First-principles data

Q: What does MACE-MPA-0 (machine-learned potential) give for tetragonal ZrTiNi2Cu2In2 (P-4m2, No. 115)?
A: The ΔEf is -0.29 eV atom⁻¹.

Task: estimate the r2SCAN+rVV10 result for rhombohedral Pb2Ge2STe3 (R3m, No. 160).
Answer: ΔEf -0.28 eV atom⁻¹

Task: estimate the AM05 result for monoclinic ZrMoGe2Si2 (C2/m, No. 12) (remark: doubtful: it includes the strain energy of another functional's geometry).
Answer: ΔEf -0.42 eV atom⁻¹

Q: What does r2SCAN give for orthorhombic Ga2BP3 (Cmc2_1, No. 36)?
A: The ΔEf is -0.41 eV atom⁻¹.

Q: What does N12 give for trigonal CaScNi2Ga2 (P-3m1, No. 164)?
A: The ΔEf is -0.53 eV atom⁻¹.

Task: estimate the PET-MAD-S 1.6 (machine-learned potential) result for orthorhombic Ca2Mg2AsSe2Cl (Imm2, No. 44).
Answer: ΔEf -1.71 eV atom⁻¹

Task: estimate the PBEsol result for orthorhombic YHfB4 (Immm, No. 71).
Answer: ΔEf -0.82 eV atom⁻¹

Task: estimate the HSE06 result for LiSnAs (R-3m) (remark: doubtful: it includes the strain energy of another functional's geometry).
Answer: ΔEf -0.41 eV atom⁻¹